Simulation summary

am-InGaZnO4, O atom (neighbours Ga at 1.83 Å (which has 4 O), Zn at 1.98 Å (5 O), In at 2.04 Å (5 O)), defect-free, quenched sample 3, 1 eV broadening, energy scale calibrated to ZnO's measured peak / r2SCAN with half a core hole (remark: such values missed their lab check; a learned potential made the glass) / oxygen K-edge XAS onset (0.25 Mb cross-section threshold) 531.51 eV / spectral centroid Ec of the oxygen K-edge absorption in the range 528 to 548 eV 538.75 eV / energy of the 1st of 3 peaks in the oxygen K-edge X-ray absorption spectrum 535.3 eV / energy of the 2nd of 3 maxima in the oxygen K-edge X-ray absorption spectrum 538.9 eV / photon energy at the 3rd of 3 O K-edge absorption maxima 543.7 eV